First-principles data

We ran optB88-vdW on a neutral H interstitial in hcp Li in P63/mmc (48-atom cell, from the pure elements) (remark: doubtful: it includes the strain energy of another functional's geometry) and found that its defect formation energy is -0.7 eV.
We ran DFT-LDA on a neutral Ar interstitial in Cu2ZnGeTe4 in I-4 (under +0.8% of biaxial strain in the (001) plane, 40-atom cell, from the pure elements) (remark: doubtful: it includes the strain energy of another functional's geometry) and found that its defect formation energy is 2.7 eV.
When the neutral I vacancy in Ca₂NI in R3̄m, rhombohedral (28-site supercell, all Δμ = 0 relative to the elemental phases) is calculated with DFT-LDA (remark: doubtful: it includes the strain energy of another functional's geometry), the defect formation energy is 3.9 eV.
When the neutral O vacancy (site 1 of 3) in TiHf₃O₈ in C222, orthorhombic (36-site supercell, all Δμ = 0 relative to the elemental phases) is calculated with MACE-MPA-0+D3(BJ) (machine-learned potential), the defect formation energy is 5.8 eV.